Ce2Ir2Pb (P4/mbm, No. 127) / r²SCAN / average atomic basin volume of cerium from Bader analysis: 18.8 Å^3 / average atomic basin volume of iridium from Bader analysis: 23.7 Å^3 / average atomic basin volume of lead from Bader analysis: 26.2 Å^3
Na2SrMnV2O8 (P2_1/c, No. 14) / r2SCAN+U / average atomic basin volume of sodium from Bader analysis: 8.5 Å^3 / average atomic basin volume of strontium from Bader analysis: 16.9 Å^3 / average atomic basin volume of manganese from Bader analysis: 9.6 Å^3 / average atomic basin volume of vanadium from Bader analysis: 7.4 Å^3 / average atomic basin volume of oxygen from Bader analysis: 15.7 Å^3